[HSE06] monoclinic NaLiPr2Te4 (P2/m, no. 10) (remark: 4f levels left out): calculated band gap E_g = 1.5 eV